DFT results

[PBE0-D3(BJ)//ωB97X-D3(BJ)] gas-phase ion-pair formation e⁻ + MoO2(NMe2)2 → MoO2(NMe2)⁻ + NMe2⁺ + e⁻ (remark: not checked against measurements; a ground state's spin is unsure; the ion is taken intact, though it has a lower isomer): thermochemical onset at 0 K = 10.57 eV
[r2SCAN-D4//ωB97X-D3(BJ)] gas-phase ion-pair formation e⁻ + AlCl2(OPh) → AlCl(OPh)⁺ + Cl⁻ + e⁻ (remark: not checked against measurements): thermochemical onset at 0 K = 8.91 eV
[ωB97M-V//ωB97X-D3(BJ)] gas-phase dissociative ionization e⁻ + Al(NEtMe)3 → Al(NEtMe)2⁺ + NEtMe + 2 e⁻ (remark: not checked against measurements): thermochemical onset at 0 K = 9.53 eV
[ωB97M-V//ωB97X-D3(BJ)] EI fragmentation Ni(CO)3(NH3) + e⁻ → [NH3]⁺ + Ni(CO)3 + 2e⁻ (gas phase) (remark: not checked against measurements): thermochemical onset at 0 K = 10.66 eV
[r2SCAN-D4//ωB97X-D3(BJ)] gas-phase dissociative ionization e⁻ + SiH2(OEt) → SiH2⁺ + OEt + 2 e⁻ (remark: not checked against measurements; a structure keeps a stray imaginary mode): thermochemical onset at 0 K = 12.69 eV
[ωB97M-V//ωB97X-D3(BJ)] gas-phase CCl2⁺ production via e⁻ + C2HCl3 → CCl2⁺ + CHCl + 2e⁻, parent molecule: trichloroethylene (remark: a ground state's spin is unsure): thermochemical onset at 0 K = 14.86 eV
[CCSD(T)//ωB97X-D3(BJ)] gas-phase dissociative electron attachment e⁻ + c-C4H6F2 → C4H5F2⁻ (SMILES FC1(F)[CH]CC1) + H, parent molecule: 1,1-difluorocyclobutane (remark: not checked against measurements): thermochemical onset at 0 K = 3.24 eV
[B2GP-PLYP-D3(BJ)//ωB97X-D3(BJ)] dissociative (e,2e) reaction of gas-phase GeO leading to O⁺ and atomic Ge (remark: not checked against measurements; an atom's spin-orbit lowering may be too small): thermochemical onset at 0 K = 20.44 eV
[CCSD(T)//ωB97X-D3(BJ)] gas-phase negative ion formation via e⁻ + NiOF → NiF⁻ + O (remark: not checked against measurements; some of this molecule's thresholds have a large triples correction; a ground state's spin is unsure; an electronic state is unsure): thermochemical onset at 0 K = 2.76 eV
[PBE0-D3(BJ)//ωB97X-D3(BJ)] gas-phase AlCl3⁺ production via e⁻ + AlCl3(CO) → AlCl3⁺ + CO + 2e⁻ (remark: not checked against measurements): thermochemical onset at 0 K = 11.76 eV
[r2SCAN-D4//ωB97X-D3(BJ)] gas-phase dissociative electron attachment e⁻ + NEt → CH3CHN⁻ + H, parent molecule: ethylnitrene (remark: not checked against measurements): thermochemical onset at 0 K = 0.81 eV
[B2GP-PLYP-D3(BJ)//ωB97X-D3(BJ)] gas-phase ion-pair formation e⁻ + SnCl2(NHMe2) → SnCl(NHMe2)⁺ + Cl⁻ + e⁻ (remark: not checked against measurements): thermochemical onset at 0 K = 6.57 eV
[ωB97M-V//ωB97X-D3(BJ)] gas-phase dissociative ionization e⁻ + ZrCl2(NMe2)2 → ZrCl2(NMe2)⁺ + NMe2 + 2 e⁻ (remark: not checked against measurements): thermochemical onset at 0 K = 10.60 eV
[B2GP-PLYP-D3(BJ)//ωB97X-D3(BJ)] gas-phase dissociative ionization e⁻ + ZnCl(OPh) → Zn(OPh) + Cl⁺ + 2 e⁻ (remark: not checked against measurements): thermochemical onset at 0 K = 17.25 eV
[CCSD(T)//ωB97X-D3(BJ)] gas-phase dissociative ionization e⁻ + GeH2(tBu) → GeH2⁺ (as loosely held pieces) + tBu + 2 e⁻ (remark: not checked against measurements): thermochemical onset at 0 K = 10.75 eV
[ωB97M-V//ωB97X-D3(BJ)] gas-phase EI fragmentation pathway CF3Cl + e⁻ → CF2Cl + F⁺ + 2e⁻: thermochemical onset at 0 K = 22.72 eV